Compound & Space group & experiment & Method & Remark & Longitudinal wave velocity of the polycrystalline aggregate [km/s] & Polycrystalline transverse sound velocity [km/s] & Debye temperature from elastic constants [K] \\
\hline
ScAgIn2 & Fm-3m & - & hybrid DFT (HSE06) & - & 3.517 & 1.604 & 193.8 \\
tetragonal AlAuS$_2$ & P4$_2$/m & - & rev-vdW-DF2 & - & 2.460 & 1.399 & 158.0 \\
wurtzite InP & - & InP (F-43m): longitudinal speed of sound 5.13 km/s; InP (zincblende, F-43m): transverse speed of sound 3.1 km/s (300 K), Debye temperature 424 K (200 K, calorimetric) & DFT (r2SCAN) & - & 4.902 & 2.699 & 303.3 \\
monoclinic Al$_2$Li$_2$Te$_3$Se & C2 & - & DFT-PBEsol & - & 3.548 & 1.852 & 203.9 \\
orthorhombic Al$_2$Ga$_2$P$_3$Sb & Cmm2 & - & HISS & - & 6.319 & 3.670 & 432.0 \\
monoclinic Sn$_5$SiC$_6$ & Cm & - & DFT (r2SCAN) & - & 6.090 & 3.574 & 474.4 \\
K3RbPd2H4 & Amm2 & - & DFT-PBEsol & - & 3.051 & 1.713 & 206.3 \\
RuCu7 & Fm-3m & - & PET-OMat-S (machine-learned potential) & - & 4.858 & 2.282 & 332.1 \\
cubic ScLuLa$_6$O$_2$ & Fm-3m & - & MACE-MPA-0 (machine-learned potential) & - & 3.757 & 2.115 & 233.0 \\
cubic VRbN$_2$ & Fd-3m & - & rev-vdW-DF2 & - & 6.399 & 3.123 & 399.8 \\
La3GaO & Pm-3m & - & SevenNet-l3i5 (machine-learned potential) & - & 3.636 & 1.689 & 191.8 \\
cubic Pd$_2$CsH & Fd-3m & - & MACE-MPA-0 (machine-learned potential) & - & 3.245 & 1.423 & 178.2 \\
MnFe3 & Pm-3m & - & DFT-PBEsol & doubtful & 7.775 & 4.410 & 678.3 \\
KRbTe & F-43m & - & PET-OMAD-S (machine-learned potential) & - & 2.615 & 1.445 & 132.6 \\
In2GaAlSbP3 & Pm & - & PET-OMAD-S (machine-learned potential) & - & 4.795 & 2.592 & 295.9 \\
orthorhombic Sn$_2$Cu$_3$Rh$_6$Si & Immm & - & DFT-PBEsol & - & 5.399 & 2.612 & 365.3 \\